Simulation summary

| Crystal | Symmetry | System | Method | Remark | Result | experiment |
|---|---|---|---|---|---|---|
| Ga3BP4 | I-42m | at 12 GPa | PBEsol+D3(BJ) | - | theoretical band gap 0.9 eV | - |
| Fe3HfSb2Ti | R3m | - | revTPSS | - | energy of formation -0.4 eV/atom | - |
| C12H12N2Te2 | P-1 | -1.5% uniaxial strain along [001] | HSE06+D3(BJ) | - | theoretical band gap 2.1 eV | - |
| Mg4MnPd5 | P4/mmm | - | PBEsol | not the ground state | bulk modulus 113 GPa | - |
| Ga2Al3NP4 | R3m | - | LDA | doubtful: it includes the strain energy of another functional's geometry | energy of formation -0.6 eV/atom | - |
| GeSiO3 | P2/c | - | PBEsol | - | bulk modulus 39 GPa | - |
| Ca6Cd2N | Fm-3m | - | r2SCAN | - | density 3.091 g/cm³; mean distance to the nearest neighbour 2.661 Å; lattice constant a 10.10 Å; mean distance from the Cd site to its 12 nearest neighbours 3.573 Å | - |
| S7TeW3Zr | P3m1 | +1.6% biaxial strain in the (0001) plane | EV93 | - | theoretical band gap 0.0 eV | - |
| TiTa2Mo | P42/mmc | - | PBEsol | - | density of states within about 0.4 eV of the Fermi level 1.312 states/eV per atom; energy relative to the Fm-3m order -3.078 meV/atom | - |
| GeSn | F-43m | - | GFN1-xTB (tight binding) | - | energy relative to the Amm2 structure 204.1 meV/atom | - |
| RuW | Pmma | - | HSE06 | - | theoretical band gap 0.0 eV | RuW (phase not stated): band gap = 0 eV (a metal, no gap) |
| AlBCaO6Sn | R3 | - | PBEsol | - | energy of formation -2.4 eV/atom | - |
| AgAu2Sb | P4/mmm | - | r2SCAN | - | density 13.34 g/cm³; mean distance to the nearest neighbour 2.989 Å; lattice constant a 4.354 Å; lattice constant c 4.095 Å; mean distance from the Au site to its 8 nearest neighbours 2.989 Å | - |
| MgB2Se4 | I4/m | - | PBEsol | without LO-TO splitting | top optical phonon 707 cm-1 | - |
| C2In2VZr3 | P3m1 | - | vdW-DF3-opt1 | - | density of states within about 0.2 eV of the Fermi level 0.397 states/eV per atom | - |
| Al4Ir3Pt | P2/m | - | LDA (VWN) | - | density of states within about 0.2 eV of the Fermi level 0.348 states/eV per atom | - |
| CrO6Pb2W | Fm-3m | -1.6% uniaxial strain along [110] | HSE06 | - | largest spin moment on one atom 2.660 μB | - |
| AgIn2NiPd2 | P3m1 | - | HSEsol | - | volume 16 Å³/atom | - |
| GeSe3Ti | R-3 | - | MS0 | - | density of states within about 0.2 eV of the Fermi level 0.532 states/eV per atom; spin polarisation near the Fermi level 92.20 % | - |
| K5H4Br | R-3m | - | vdW-DF | - | energy of formation -0.7 eV/atom | - |
| BeCd3S4 | P-43m | - | PBEsol | - | shear modulus (Hill average) 24.32 GPa; Young's modulus (Hill average) 65.28 GPa; elastic constant C11 89.09 GPa; elastic constant C12 58.89 GPa; elastic constant C44 33.48 GPa | - |
| MnHgSSe | P3m1 | - | MACE-MPA-0 (machine-learned potential) | not the ground state | volume 27 Å³/atom | - |
| CdO3Zr | Pnma | - | vdW-DF2 | - | theoretical smallest direct gap 2.199 eV | - |
| Ca3Ga3Ge2Pd | P-62m | +1% biaxial strain in the (0001) plane | LDA | - | density of states within about 0.2 eV of the Fermi level 0.325 states/eV per atom | - |